Calculated properties

fluorite-type barium fluoride, based on the r2SCAN crystal structure / AFQMC / cohesive energy: 5.36 eV per atom [observed: cohesive energy = 5.31 eV per atom (heats of formation)]
cesium bismuth telluride (CsBi4Te6) (C2/m) / DFT (r2SCAN) / cohesive energy: 2.57 eV per atom
θ-CuAl2 (I4/mcm) / DFT (r2SCAN) / cohesive energy: 3.85 eV per atom